Relaxed structures from a DFT study of these cases:
- an O vacancy with added F near the interface of orthorhombic Hf0.5Zr0.5O2(100) on amorphous SiO2
- an O vacancy near the interface of orthorhombic Hf0.5Zr0.5O2(100) on amorphous SiO2

They can include metastable forms and reference structures, such as a clean host or a free molecule. Learned potentials proposed many of the starting structures, and made any amorphous part.

A periodic cell (FHf25O173Si37Zr25, charge -1), relaxed in r2SCAN:
261
Lattice="11.3069 0 0 0.0483 11.343 0 0 0 25.8547" pbc="T T T"
O 11.19 10.269 0.026
O 6.742 1.064 0.134
O 2.882 6.003 0.153
O 4.951 7.648 0.217
O 7.274 8.838 0.24
O 9.319 1.876 0.26
O 0.354 6.779 0.298
O 4.893 4.12 0.377
O 2.451 10.918 0.353
Zr 2.43 1.844 0.947
Zr 9.121 4.12 0.935
Hf 1.101 4.973 0.944
Hf 3.568 9.308 1.06
Zr 11.309 8.604 1.182
Hf 5.922 2.779 1.34
Zr 4.657 5.837 1.29
Zr 6.851 10.697 1.26
Hf 10.476 0.613 1.43
Hf 8.243 7.399 1.392
O 4.269 1.591 1.747
O 8.813 10.741 1.719
O 10.925 3.681 1.808
O 6.609 6.198 1.838
O 1.877 8.439 1.862
O 0.955 1.092 2.448
O 7.702 3.319 2.407
O 2.038 3.422 2.411
O 5.334 10.084 2.383
O 9.929 7.925 2.548
O 8.908 5.612 2.567
O 4.176 7.919 2.643
O 6.499 1.023 2.718
O 3.22 5.591 2.658
O 11.052 10.238 2.672
O 0.713 6.119 2.915
O 7.502 8.678 2.946
O 5.302 4.036 2.975
O 3.027 10.718 2.996
O 9.802 1.62 3.092
Zr 4.616 0.512 3.607
Zr 0.277 2.862 3.612
Zr 7.079 5.121 3.644
Zr 2.442 7.335 3.619
Zr 9.292 9.697 3.721
Hf 5.671 8.595 3.95
Hf 7.965 1.817 4.009
Hf 3.444 4.087 4.014
Hf 10.322 6.302 4.011
Hf 1.275 10.889 3.972
O 3.496 1.995 4.402
O 5.842 6.534 4.447
O 10.34 4.241 4.492
O 1.255 8.799 4.475
O 8.109 11.102 4.499
O 0.523 1.293 5.02
O 7.311 3.563 5.041
O 9.584 8.099 5.048
O 5.085 10.342 5.007
O 2.77 5.825 5.124
O 1.691 3.571 5.203
O 8.49 5.834 5.215
O 3.96 8.084 5.232
O 6.21 1.3 5.296
O 10.738 10.391 5.261
O 9.183 2.018 5.742
O 4.701 4.257 5.693
O 0.198 6.529 5.698
O 6.978 8.81 5.655
O 2.491 11.087 5.686
Zr 2.328 1.818 6.271
Zr 9.124 4.091 6.31
Zr 4.594 6.36 6.283
Zr 0.093 8.639 6.275
Zr 6.88 10.9 6.282
Hf 10.394 0.645 6.614
Hf 5.888 2.883 6.642
Hf 8.139 7.432 6.601
Hf 3.667 9.681 6.593
Hf 1.388 5.154 6.661
O 4.179 1.708 7.076
O 10.966 3.995 7.149
O 6.447 6.22 7.095
O 1.951 8.532 7.095
O 8.711 10.84 7.149
O 0.866 1.145 7.599
O 9.918 7.957 7.634
O 5.422 10.247 7.632
O 7.648 3.444 7.708
O 3.184 5.666 7.71
O 4.314 7.993 7.833
O 11.063 10.233 7.828
O 6.557 1.171 7.942
O 2.014 3.435 7.884
O 8.785 5.706 7.859
O 0.776 6.27 8.337
O 7.534 8.594 8.304
O 3.075 10.758 8.339
O 9.8 1.77 8.397
O 5.25 3.927 8.401
Zr 4.739 0.654 8.916
Zr 6.929 5.242 8.943
Zr 2.541 7.466 8.89
Zr 9.239 9.748 8.893
Zr 0.229 2.899 8.956
Hf 10.238 6.427 9.192
Hf 1.248 10.85 9.164
Hf 7.97 1.933 9.326
Hf 3.43 4.06 9.339
Hf 5.714 8.759 9.289
O 1.206 8.771 9.629
O 3.37 1.909 9.685
O 5.754 6.695 9.666
O 10.332 4.365 9.814
O 8.308 11.294 9.937
O 0.61 1.236 10.13
O 9.623 8.157 10.226
O 2.741 5.862 10.274
O 5.184 10.522 10.252
O 7.342 3.704 10.402
O 8.432 5.98 10.42
O 10.728 10.386 10.379
O 3.911 8.264 10.505
O 6.22 1.49 10.597
O 1.639 3.572 10.591
O 7.063 9.004 10.934
O 4.817 4.494 10.957
O 0.046 6.552 11.033
O 9.197 2.222 11.132
O 2.249 10.835 11.084
Zr 2.229 1.526 11.535
Zr 9.087 4.288 11.511
Zr 4.45 6.509 11.457
Zr 0.179 8.676 11.457
Hf 10.053 0.445 11.677
Zr 6.756 10.994 11.696
Hf 8.254 7.583 11.834
F 3.982 2.49 11.879
Hf 1.281 5.256 11.877
Hf 5.918 3.08 11.983
O 6.396 6.48 12.154
O 1.868 8.32 12.322
O 10.905 3.976 12.513
Hf 3.353 9.652 12.504
O 0.332 1.475 12.62
O 8.48 11.21 12.59
O 3.037 5.851 12.875
O 9.915 8.198 12.882
O 8.787 5.823 13.009
O 10.989 10.35 12.981
O 3.334 0.517 13.085
O 5.962 1.363 13.136
O 7.394 3.853 13.228
O 4.627 7.832 13.217
O 5.32 10.369 13.181
O 1.955 3.269 13.255
Si 0.367 2.877 13.42
O 7.34 8.339 13.541
Si 6.124 7.324 13.578
Si 4.793 0.471 13.84
O 0.811 5.836 13.789
Si 10.344 9.285 14.032
Si 7.785 5.182 14.141
Si 3.401 3.504 14.383
Si 2.281 6.065 14.386
O 2.731 9.764 14.379
O 6.485 6.088 14.615
O 11.066 2.668 14.856
O 0.281 8.698 14.868
O 9.194 9.609 15.128
O 2.886 4.838 15.225
O 2.475 7.356 15.325
Si 1.834 8.84 15.317
O 4.784 0.644 15.467
O 2.85 2.335 15.496
O 8.651 4.976 15.495
O 0.365 0.255 15.986
Si 11.103 1.753 16.178
Si 4.071 1.807 16.39
O 9.482 7.345 16.453
O 9.542 1.58 16.577
O 5.056 3.11 16.592
Si 9.168 8.936 16.614
Si 9.39 5.752 16.719
O 1.694 9.471 16.829
O 10.793 4.998 17.03
Si 0.479 10.48 17.184
O 0.573 2.624 17.3
O 7.511 3.026 17.36
O 7.731 9.128 17.397
O 10.368 9.692 17.423
Si 6.049 3.524 17.79
O 3.659 1.367 17.912
Si 8.741 2.135 17.856
Si 11.104 3.8 18.094
O 8.638 5.544 18.123
O 6.099 5.103 18.185
O 0.687 0.03 18.517
O 8.176 0.868 18.669
O 9.768 3.071 18.704
Si 7.058 8.888 18.878
Si 7.34 5.778 19.016
O 5.587 2.683 19.093
O 5.452 9.046 19.189
O 0.682 4.333 19.311
O 7.294 7.354 19.281
Si 4.253 1.81 19.367
O 1.299 6.898 19.682
O 7.793 9.911 19.893
Si 8.448 0.012 20.002
O 0.6 9.376 20.044
Si 0.296 10.944 20.009
O 4.693 0.491 20.168
O 10.051 11.171 20.27
O 3.307 2.639 20.413
O 7.495 5.054 20.448
Si 1.175 5.428 20.356
O 3.104 8.712 20.448
Si 1.566 8.228 20.57
Si 4.71 8.777 20.627
O 2.64 5.086 20.912
O 1.021 0.447 21.127
O 7.892 0.861 21.233
O 5.089 4.371 21.194
Si 3.582 3.901 21.427
O 5.224 7.42 21.352
O 0.194 5.515 21.648
Si 4.689 0.132 21.75
Si 6.589 4.604 21.704
O 5.099 9.91 21.726
O 1.058 7.943 22.087
O 7.208 3.236 22.272
O 3.262 0.365 22.404
Si 7.215 1.641 22.436
Si 1.697 0.648 22.565
O 5.722 1.046 22.592
Si 0.46 6.614 22.82
O 6.51 5.745 22.854
Si 5.482 7.001 22.901
O 3.395 3.676 23.027
O 1.416 2.136 23.137
O 4.098 6.668 23.648
O 10.406 6.765 23.669
O 6.192 8.201 23.747
O 1.199 10.924 23.665
O 8.106 1.377 23.767
O 1.627 6.205 23.842
Si 2.524 2.852 24.126
Si 2.834 6.941 24.66
O 3.322 1.731 24.952
O 2.669 8.473 25.145
Si 5.89 8.672 25.247
Si 7.942 1.898 25.266
Si 10.201 6.443 25.262
Si 1.139 11.101 25.255
O 1.881 3.587 25.473
O 10.696 4.796 25.508
O 7.452 3.403 25.613
O 5.217 10.101 25.613
O 0.599 1.23 25.774
O 8.651 5.899 25.802
O 9.696 7.989 25.847

A periodic cell (FHf25O173Si37Zr25, net moment 1 μB), relaxed in r2SCAN:
261
Lattice="11.3069 0 0 0.0483 11.343 0 0 0 25.8547" pbc="T T T"
O 11.204 10.269 0.025
O 6.76 1.069 0.136
O 2.889 5.998 0.15
O 4.963 7.645 0.206
O 7.286 8.832 0.228
O 9.334 1.893 0.282
O 0.365 6.778 0.296
O 2.469 10.913 0.347
O 4.895 4.111 0.384
Zr 2.447 1.843 0.936
Zr 9.137 4.125 0.943
Hf 1.111 4.972 0.935
Hf 3.583 9.294 1.031
Zr 11.324 8.602 1.174
Zr 6.865 10.691 1.244
Hf 5.939 2.781 1.346
Zr 4.67 5.836 1.278
Hf 10.493 0.613 1.425
Hf 8.257 7.401 1.386
O 4.284 1.589 1.744
O 8.828 10.74 1.719
O 10.942 3.69 1.817
O 6.622 6.197 1.838
O 1.893 8.443 1.86
O 0.972 1.094 2.442
O 7.721 3.322 2.418
O 2.058 3.421 2.421
O 5.35 10.087 2.371
O 9.944 7.928 2.545
O 8.925 5.616 2.574
O 4.195 7.922 2.635
O 6.519 1.024 2.723
O 3.245 5.594 2.66
O 11.071 10.237 2.671
O 0.735 6.129 2.918
O 7.518 8.683 2.943
O 5.321 4.032 2.985
O 3.045 10.725 3
O 9.824 1.621 3.097
Zr 4.632 0.512 3.595
Zr 0.298 2.863 3.606
Zr 7.093 5.123 3.64
Zr 2.46 7.338 3.606
Zr 9.308 9.699 3.709
Hf 5.686 8.599 3.937
Hf 7.986 1.821 4.005
Hf 3.464 4.089 4.012
Hf 10.344 6.308 4.006
Hf 1.295 10.891 3.961
O 3.529 1.998 4.419
O 5.857 6.542 4.45
O 10.37 4.249 4.499
O 1.28 8.802 4.48
O 8.135 11.107 4.506
O 0.55 1.292 5.013
O 7.335 3.566 5.043
O 9.61 8.102 5.047
O 5.109 10.345 5.003
O 2.789 5.829 5.127
O 1.718 3.569 5.225
O 8.509 5.84 5.214
O 3.977 8.094 5.232
O 6.23 1.302 5.312
O 10.756 10.393 5.259
O 9.213 2.026 5.745
O 4.727 4.268 5.694
O 0.222 6.531 5.708
O 7.005 8.818 5.652
O 2.516 11.093 5.687
Zr 2.354 1.813 6.268
Zr 9.152 4.098 6.297
Zr 4.612 6.366 6.27
Zr 0.121 8.645 6.264
Zr 6.908 10.897 6.271
Hf 10.426 0.647 6.593
Hf 5.91 2.893 6.635
Hf 8.166 7.44 6.587
Hf 3.694 9.691 6.583
Hf 1.408 5.156 6.663
O 4.191 1.739 7.128
O 6.469 6.243 7.092
O 1.975 8.562 7.11
O 10.995 3.999 7.158
O 8.733 10.863 7.166
O 0.883 1.153 7.583
O 9.942 7.967 7.636
O 5.445 10.254 7.629
O 7.673 3.442 7.693
O 3.201 5.678 7.718
O 4.331 8.007 7.833
O 11.094 10.239 7.82
O 2.046 3.429 7.941
O 8.81 5.711 7.854
O 6.581 1.169 7.958
O 0.799 6.283 8.345
O 7.564 8.605 8.306
O 3.11 10.819 8.342
O 9.844 1.774 8.409
O 5.275 3.961 8.387
Zr 4.775 0.657 8.918
Zr 6.94 5.261 8.915
Zr 2.558 7.48 8.884
Zr 9.284 9.753 8.878
Zr 0.25 2.909 8.959
Hf 10.256 6.442 9.181
Hf 1.279 10.862 9.157
Hf 8.017 1.926 9.295
Hf 3.469 4.099 9.348
Hf 5.739 8.758 9.27
O 1.237 8.785 9.642
O 5.756 6.705 9.664
O 10.367 4.381 9.827
O 3.573 1.997 9.897
O 8.38 11.297 9.979
O 0.737 1.269 10.098
O 9.649 8.172 10.234
O 5.214 10.518 10.248
O 7.373 3.692 10.344
O 2.752 5.88 10.302
O 8.44 5.993 10.406
O 10.778 10.408 10.371
O 3.931 8.278 10.507
O 6.278 1.453 10.596
O 1.687 3.583 10.681
O 4.869 4.511 10.924
O 7.091 9.01 10.934
O 0.058 6.564 11.031
O 9.214 2.234 11.134
O 2.302 10.869 11.083
Zr 9.088 4.3 11.481
Zr 4.456 6.524 11.459
Zr 0.196 8.687 11.459
Zr 2.292 1.581 11.554
Hf 10.014 0.426 11.664
Zr 6.783 10.952 11.7
Hf 8.275 7.583 11.834
Hf 5.949 3.038 11.855
Hf 1.278 5.284 11.888
O 6.401 6.516 12.138
F 3.946 2.807 12.288
O 1.904 8.297 12.301
O 10.879 4.003 12.534
Hf 3.368 9.658 12.459
O 0.311 1.476 12.56
O 8.472 11.224 12.636
O 3.093 5.752 12.95
O 9.929 8.186 12.888
O 8.766 5.811 12.996
O 10.983 10.342 12.967
O 3.362 0.577 13.068
O 5.941 1.429 13.152
O 7.309 3.871 13.168
O 4.625 7.854 13.198
O 5.33 10.394 13.177
Si 0.212 2.824 13.423
O 1.805 3.237 13.464
O 7.347 8.356 13.541
Si 6.123 7.352 13.564
Si 4.806 0.491 13.831
O 0.811 5.918 13.766
Si 10.355 9.279 14.036
Si 7.734 5.178 14.104
O 2.73 9.809 14.328
Si 2.27 6.1 14.391
O 6.439 6.091 14.584
Si 2.966 3.44 14.669
O 10.833 2.544 14.814
O 0.309 8.692 14.846
O 9.213 9.612 15.134
O 2.54 7.398 15.289
Si 1.862 8.871 15.282
O 2.676 4.859 15.375
O 4.748 0.665 15.457
O 8.586 4.95 15.459
O 2.688 2.213 15.705
O 0.275 0.211 15.977
Si 10.939 1.675 16.176
O 9.439 7.327 16.398
Si 4.043 1.739 16.467
O 9.406 1.456 16.629
O 4.931 3.118 16.589
Si 9.163 8.919 16.614
Si 9.327 5.739 16.678
O 1.726 9.489 16.793
O 10.725 4.977 16.984
O 0.426 2.592 17.249
Si 0.478 10.446 17.179
O 7.41 3.015 17.282
O 7.73 9.122 17.403
O 10.39 9.623 17.431
Si 5.974 3.555 17.755
Si 8.607 2.118 17.862
O 3.718 1.259 17.98
Si 10.994 3.784 18.064
O 6.04 5.133 18.128
O 8.576 5.543 18.08
O 0.785 11.331 18.503
O 7.99 0.919 18.735
O 9.647 3.075 18.667
Si 7.043 8.884 18.884
Si 7.287 5.776 18.987
O 5.55 2.74 19.081
O 5.437 9.058 19.194
O 0.579 4.318 19.277
O 7.26 7.346 19.279
Si 4.292 1.79 19.419
O 1.231 6.882 19.661
O 7.794 9.893 19.898
Si 8.401 0.016 20.006
Si 0.276 10.941 19.987
O 0.536 9.365 20.073
O 10.029 11.241 20.125
O 4.831 0.529 20.241
Si 1.107 5.405 20.323
O 3.29 2.595 20.423
O 7.436 5.011 20.396
O 3.065 8.687 20.394
Si 1.525 8.21 20.551
Si 4.668 8.759 20.616
O 2.578 5.039 20.846
O 0.975 0.434 21.13
O 5.031 4.384 21.176
O 7.908 0.785 21.31
O 5.19 7.402 21.336
Si 3.533 3.889 21.409
O 0.164 5.493 21.643
Si 6.543 4.574 21.669
O 5.023 9.873 21.745
Si 4.704 0.11 21.804
O 1.066 7.911 22.079
O 7.131 3.187 22.224
O 3.249 0.401 22.369
Si 7.209 1.605 22.471
Si 1.679 0.646 22.553
O 5.748 0.953 22.705
O 6.5 5.721 22.816
Si 0.456 6.589 22.812
Si 5.476 6.981 22.88
O 3.351 3.685 23.011
O 1.387 2.128 23.136
O 4.1 6.65 23.643
O 10.409 6.757 23.668
O 6.2 8.174 23.729
O 1.216 10.912 23.66
O 8.146 1.424 23.782
O 1.625 6.181 23.838
Si 2.501 2.848 24.115
Si 2.833 6.925 24.648
O 3.314 1.73 24.935
O 2.672 8.459 25.136
Si 5.905 8.662 25.226
Si 1.154 11.098 25.249
Si 7.96 1.914 25.282
Si 10.21 6.442 25.26
O 1.879 3.582 25.473
O 10.705 4.794 25.512
O 7.46 3.414 25.635
O 5.233 10.092 25.592
O 0.613 1.225 25.771
O 8.661 5.901 25.806
O 9.709 7.989 25.845

A periodic cell (FHf25O173Si37Zr25, charge +1), relaxed in r2SCAN:
261
Lattice="11.3069 0 0 0.0483 11.343 0 0 0 25.8547" pbc="T T T"
O 9.684 7.993 0
O 11.184 10.279 0.03
O 6.735 1.071 0.156
O 2.869 6.01 0.159
O 4.941 7.655 0.218
O 7.262 8.837 0.249
O 9.308 1.89 0.293
O 0.338 6.777 0.313
O 4.868 4.108 0.413
O 2.446 10.921 0.365
Zr 2.431 1.843 0.943
Zr 9.117 4.122 0.943
Hf 1.09 4.971 0.932
Hf 3.556 9.297 1.04
Zr 11.3 8.609 1.174
Zr 4.646 5.845 1.28
Zr 6.839 10.694 1.259
Hf 10.472 0.613 1.43
Hf 5.918 2.776 1.361
Hf 8.235 7.399 1.393
O 8.805 10.736 1.738
O 4.261 1.586 1.771
O 10.924 3.687 1.826
O 6.598 6.192 1.854
O 1.866 8.444 1.878
O 7.7 3.321 2.433
O 2.04 3.415 2.445
O 5.332 10.085 2.398
O 0.947 1.091 2.458
O 8.905 5.611 2.581
O 4.171 7.92 2.648
O 9.923 7.926 2.552
O 6.497 1.022 2.744
O 3.233 5.587 2.671
O 11.049 10.235 2.682
O 0.717 6.122 2.935
O 5.303 4.011 3.021
O 7.496 8.669 2.967
O 3.022 10.722 3.024
O 9.799 1.617 3.113
Zr 4.608 0.507 3.608
Zr 0.277 2.854 3.609
Zr 7.068 5.115 3.644
Zr 2.434 7.329 3.605
Zr 9.279 9.699 3.709
Hf 5.659 8.591 3.949
Hf 7.961 1.818 4.015
Hf 3.443 4.077 4.018
Hf 10.32 6.303 4.003
Hf 1.269 10.885 3.97
O 3.503 1.984 4.455
O 10.345 4.242 4.515
O 5.826 6.529 4.47
O 1.258 8.794 4.499
O 8.105 11.102 4.525
O 0.524 1.283 5.031
O 5.08 10.339 5.026
O 7.311 3.56 5.069
O 2.767 5.816 5.133
O 9.589 8.094 5.054
O 1.694 3.556 5.246
O 8.48 5.834 5.215
O 6.196 1.302 5.341
O 3.952 8.086 5.257
O 10.726 10.384 5.269
O 4.695 4.251 5.736
O 0.195 6.519 5.724
O 6.977 8.811 5.672
O 2.486 11.079 5.717
O 9.183 2.018 5.764
Zr 2.326 1.798 6.28
Zr 9.129 4.088 6.287
Zr 4.582 6.35 6.274
Zr 0.098 8.633 6.261
Zr 6.872 10.889 6.279
Hf 10.393 0.634 6.594
Hf 8.148 7.433 6.575
Hf 3.667 9.678 6.601
Hf 5.877 2.879 6.663
Hf 1.382 5.14 6.658
O 6.445 6.236 7.11
O 1.947 8.55 7.136
O 4.157 1.74 7.185
O 10.973 3.974 7.17
O 8.699 10.839 7.178
O 0.845 1.139 7.603
O 9.912 7.965 7.645
O 7.64 3.441 7.729
O 3.165 5.657 7.717
O 5.419 10.231 7.655
O 8.807 5.697 7.833
O 11.065 10.225 7.828
O 4.298 7.981 7.865
O 6.549 1.157 7.987
O 2.017 3.403 7.971
O 7.532 8.556 8.332
O 9.792 1.757 8.424
O 0.775 6.271 8.359
O 3.079 10.819 8.377
O 5.255 3.951 8.476
Zr 6.959 5.249 8.887
Zr 2.524 7.443 8.886
Zr 9.245 9.746 8.881
Zr 4.75 0.635 8.95
Zr 0.192 2.898 8.956
Hf 1.232 10.844 9.146
Hf 10.228 6.438 9.172
Hf 7.975 1.923 9.321
Hf 5.716 8.708 9.277
Hf 3.428 4.053 9.357
O 5.681 6.589 9.702
O 1.24 8.792 9.669
O 10.314 4.371 9.819
O 3.554 1.985 9.983
O 8.337 11.293 9.985
O 0.642 1.228 10.116
O 9.626 8.169 10.242
O 5.183 10.465 10.249
O 2.753 5.834 10.303
O 7.307 3.71 10.413
O 8.412 5.996 10.397
O 10.742 10.395 10.372
O 6.236 1.439 10.63
O 3.91 8.216 10.551
O 1.618 3.566 10.678
O 7.053 8.98 10.932
O 11.32 6.559 11.024
O 9.168 2.244 11.158
O 4.626 4.254 11.206
O 2.328 10.891 11.155
Zr 2.194 1.596 11.518
Zr 9.073 4.321 11.498
Zr 4.46 6.436 11.486
Zr 0.147 8.684 11.461
Hf 10.003 0.438 11.663
Zr 6.764 10.94 11.7
Hf 8.266 7.588 11.835
Hf 6.021 3.035 11.941
Hf 1.255 5.314 11.89
O 6.396 6.458 12.16
O 1.854 8.23 12.291
Hf 3.375 9.513 12.308
O 10.869 4.046 12.533
O 0.281 1.524 12.609
O 8.466 11.178 12.615
O 3.044 5.821 12.936
O 9.899 8.224 12.897
O 10.974 10.373 12.948
O 3.514 1.261 13.009
O 8.785 5.853 13.001
O 5.131 10.526 13.076
O 6.083 1.424 13.19
O 7.398 3.885 13.212
O 4.631 7.836 13.182
Si 0.231 2.896 13.431
O 1.84 3.357 13.383
O 7.299 8.394 13.508
Si 6.126 7.335 13.571
Si 4.794 0.634 13.796
O 0.778 5.969 13.773
F 4.393 3.588 13.896
Si 10.338 9.328 14.035
Si 7.795 5.209 14.143
O 2.695 9.954 14.143
Si 2.24 6.219 14.367
Si 2.942 3.58 14.606
O 6.489 6.113 14.615
O 0.321 8.773 14.819
O 10.949 2.689 14.868
O 9.205 9.638 15.143
O 2.568 7.544 15.194
Si 1.886 9.023 15.175
O 2.717 4.978 15.328
O 4.728 0.742 15.425
O 8.662 4.999 15.483
O 2.769 2.358 15.612
O 0.302 0.304 15.969
Si 10.985 1.768 16.202
Si 4.069 1.839 16.446
O 9.501 7.37 16.426
O 9.438 1.571 16.606
O 4.975 3.197 16.584
Si 9.209 8.96 16.637
Si 9.38 5.787 16.723
O 1.805 9.629 16.69
O 10.773 5.022 17.043
Si 0.535 10.523 17.153
O 0.482 2.637 17.302
O 7.437 3.089 17.309
O 7.787 9.155 17.439
O 10.46 9.678 17.4
Si 5.996 3.615 17.78
O 3.681 1.364 17.94
Si 8.635 2.182 17.867
Si 11.036 3.821 18.118
O 8.598 5.591 18.105
O 6.061 5.189 18.17
O 0.8 0.018 18.501
O 8.02 0.955 18.701
O 9.679 3.114 18.696
Si 7.072 8.924 18.912
Si 7.317 5.825 19.026
O 5.547 2.769 19.077
O 5.457 9.068 19.189
O 0.63 4.331 19.328
O 7.312 7.394 19.329
Si 4.265 1.843 19.401
O 1.252 6.906 19.679
O 7.788 9.963 19.92
Si 8.427 0.074 19.991
Si 0.302 10.965 19.974
O 0.545 9.387 20.063
O 10.055 11.274 20.076
O 4.764 0.545 20.189
O 3.285 2.648 20.424
O 7.46 5.048 20.428
Si 1.137 5.438 20.361
O 3.073 8.724 20.401
Si 1.534 8.24 20.563
Si 4.678 8.786 20.61
O 2.605 5.094 20.906
O 0.984 0.448 21.135
O 5.058 4.388 21.202
O 7.966 0.882 21.284
O 5.184 7.429 21.343
Si 3.552 3.92 21.435
Si 6.564 4.611 21.701
O 0.164 5.525 21.658
O 5.048 9.912 21.721
Si 4.698 0.144 21.763
O 1.062 7.944 22.091
O 7.174 3.242 22.275
O 3.258 0.418 22.378
Si 7.228 1.649 22.457
Si 1.687 0.657 22.558
O 5.755 1.009 22.626
O 6.496 5.763 22.841
Si 0.444 6.624 22.822
Si 5.462 7.013 22.888
O 3.367 3.694 23.035
O 1.393 2.138 23.148
O 4.085 6.677 23.652
O 10.394 6.777 23.679
O 6.175 8.212 23.739
O 1.219 10.925 23.668
O 8.117 1.41 23.794
O 1.605 6.206 23.854
Si 2.505 2.856 24.125
Si 2.818 6.941 24.656
O 3.311 1.738 24.956
O 2.649 8.472 25.158
Si 5.883 8.677 25.24
Si 7.934 1.911 25.289
Si 10.188 6.446 25.264
Si 1.137 11.107 25.254
O 1.871 3.586 25.484
O 10.684 4.795 25.515
O 7.436 3.412 25.649
O 5.212 10.105 25.621
O 0.595 1.232 25.784
O 8.641 5.901 25.815
